First-principles data

At the r²SCAN level, YFe₁₁B (P4/nmm, tetragonal) shows a theoretical band-gap energy of 0.0 eV.
According to r2SCAN+U, CaFeTeO₆ (P312, trigonal) has a theoretical band-gap energy of 0.5 eV.
At the r²SCAN level, Pb₃Zr₁₂O₁₀ (Fm-3m, cubic) shows a theoretical band-gap energy of 0.0 eV.
At the HSE06 level, Zn₅OS₄ (I-4, tetragonal) shows a theoretical band-gap energy of 2.5 eV.
According to HSE06, AlW₃Te₆ (Imm2, orthorhombic) has a theoretical band-gap energy of 1.2 eV.
At the PBE0 level, Sr₁₆Hf₇GeO₃₂ (P2/m, monoclinic) (no spin) shows a theoretical band-gap energy of 6.3 eV.
At the HSE06 level, SbAsS₃ (P2₁/c, monoclinic) shows a theoretical band-gap energy of 2.5 eV. Experiment gives SbAsS3 (amorphous) an optical gap of 1.87 eV (film, 298 K, indirect allowed Tauc fit, after 532 nm laser illumination, optical transmission).
At the HSE06 level, CsIn2Te4 (P-1) shows a theoretical band-gap energy of 1.6 eV.
According to HSE06, Li₂Mg₃Ge₂Se₈ (Pc, monoclinic) has a theoretical band-gap energy of 2.8 eV.
At the HSE06 level, 6H-SiC shows a theoretical band-gap energy of 2.9 eV. As measured, it has a band gap of 2.9 eV (6H, 300 K, indirect).
At the HSE06 level, BeZnAsI (Pna2₁, orthorhombic) shows a theoretical band-gap energy of 3.0 eV.
At the HSE06 level, LiSn2O3(OH)3 (Pmn21) shows a theoretical band-gap energy of 4.5 eV.
According to HSE06, Cs₂AgSbBr₆ double perovskite has a theoretical band-gap energy of 1.5 eV. When Cs2AgSbBr6 (Fm-3m) is measured, the band gap is 1.64 eV (double perovskite, indirect).
According to r²SCAN, CsPt₄SiTe₂ (P4/mmm, tetragonal) has a theoretical band-gap energy of 0.0 eV.
At the HSE06 level, AgMn₁₂Se₁₂At (R3, rhombohedral) shows a theoretical band-gap energy of 2.8 eV.
At the r²SCAN level, K₂Pt (I4/mcm, tetragonal) shows a theoretical band-gap energy of 0.0 eV.
At the r²SCAN level, Rh₆InAl₄Sn (P4/mmm, tetragonal) shows a theoretical band-gap energy of 0.0 eV.
At the r2SCAN+U level, MnGaSbO₆ (P4₂nm, tetragonal) shows a theoretical band-gap energy of 1.3 eV.
At the HSE06 level, Nd₂AlN₃ (C2/c, monoclinic) (remark: 4f levels left out) shows a theoretical band-gap energy of 2.3 eV.
At the r²SCAN level, BiTh₂TaO₈ (I-42m, tetragonal) shows a theoretical band-gap energy of 3.6 eV.
At the HSE06 level, SrGa₂O₄ (P2₁, monoclinic) shows a theoretical band-gap energy of 4.8 eV. In the lab, SrGa2O4 (phase not stated) shows an optical gap of 4.7 eV (optical absorption).
At the HSE06 level, GdLu₇Mo₁₁O₄₄(SO₄) (P1, triclinic) shows a theoretical band-gap energy of 5.3 eV.
According to r2SCANh, La₇Cu₈GaO₁₆ (P-1, triclinic) has a theoretical band-gap energy of 3.0 eV.
At the DD-RSH-CAM with spin-orbit coupling level, Lu₂BiO₃Cl₃ (P2₁/m, monoclinic) shows a theoretical band-gap energy of 6.1 eV.